optB88-vdW//r²SCAN+rVV10 run on bare Ru(0001), reaction Ru(tmm)(CO)3 → Ru(tmm)(CO)3* (between the inhibitors; Ru(tmm)(CO)3 = tricarbonyl(trimethylenemethane)ruthenium) at a full inhibitor layer of FC6H4NH2 (bound by FC6H4NH2 → C6H5NF* + ½ H2; 2.5 per nm²), less one molecule per cell,, 1.57 nm² cell (remark: not checked against measurements) finished: reaction energy (from the separated reactants to the adsorbed products) = -1.50 eV